- clean AlN(10-10), neutral Y atom on Al's site, 1.23 nm² cell: r2SCAN+rVV10 (remark: includes a rearrangement of the surface) Y Bader charge, third atomic layer 1.97 e